First-principles data

At the r²SCAN+rVV10 level, LaRhBi2 (C2/c) shows a ρλ along the worst axis of 31.5 ×10⁻¹⁶ Ω m².
According to r2SCAN, Sr2SbO2Se2 (C2/m) has a ρλ along the worst axis of 566 ×10⁻¹⁶ Ω m².
At the r2SCAN level, Sc5Ru4Cd (P4/mmm) shows a ρλ along the worst axis of 12.2 ×10⁻¹⁶ Ω m².
According to r2SCAN, PdCu3Al2 (Fddd) has a ρλ along the worst axis of 13.7 ×10⁻¹⁶ Ω m².
At the r2SCAN level, Ta2CrCo3 (R-3m) shows a ρλ along the worst axis of 17.5 ×10⁻¹⁶ Ω m² and a degree of spin polarization of the current of 26 %.
According to r2SCAN, PtSn (Pnma) has a ρλ along the worst axis of 23.9 ×10⁻¹⁶ Ω m².
According to r²SCAN+rVV10, Ba2RhBi6 (P-3m1) has a ρλ along the worst axis of 38.0 ×10⁻¹⁶ Ω m².
At the r2SCAN level, Y2Ir4ZnSi3 (P-4m2) shows a ρλ along the worst axis of 17.6 ×10⁻¹⁶ Ω m².
At the r²SCAN+rVV10 level, La6SbP2Se3 (C2/m) shows a ρλ along the worst axis of 33.3 ×10⁻¹⁶ Ω m².
According to r2SCAN, MoPd12Ga3 (P4/mmm) has a ρλ along the worst axis of 35.4 ×10⁻¹⁶ Ω m² and a degree of spin polarization of the current of 2 %.
According to r2SCAN, LaNiRhGaSn (P4/nmm) has a ρλ along the worst axis of 19.5 ×10⁻¹⁶ Ω m².
At the r2SCAN level, LaNi2 (I4_1/amd) shows a ρλ along the worst axis of 27.2 ×10⁻¹⁶ Ω m² and a degree of spin polarization of the current of 15 %.
At the r2SCAN level, Sc5Rh6Al (Immm) shows a ρλ along the worst axis of 27.5 ×10⁻¹⁶ Ω m².
At the r2SCAN level, Sc2CuSi2 (C2/m) shows a ρλ along the worst axis of 29.2 ×10⁻¹⁶ Ω m² and a degree of spin polarization of the current of 18 %.
At the r2SCAN level, Pt9Al2Sb (P4/mmm) shows a ρλ along the worst axis of 31.5 ×10⁻¹⁶ Ω m².
At the r2SCAN level, V4Mn2Zn3C3 (C2/c) shows a ρλ along the worst axis of 33.9 ×10⁻¹⁶ Ω m² and a degree of spin polarization of the current of 1 %.